First-principles data

* WVS4 (C2/m), sheet, 4 layers: PBE+D3(BJ) energy of cleavage 0.62 J/m^2
* Ga2O3, slab cut parallel to the (100) plane, thickness: approx. 12 Å: GGA-PBEsol valence band maximum below the vacuum level 7.07 eV
* Ag2NiSn (Pmn2_1, orthorhombic), (100) facet, 6.8 Å thick layer: GGA-PBEsol work function Φ 4.68 eV
* Sb2S3 (R-3m, rhombohedral), 2D form, 3-layer: rev-vdW-DF2 computed band gap Eg 0.40 eV [observed: bulk Sb2S3 (Pnma): band gap = 1.7 eV (0 K)]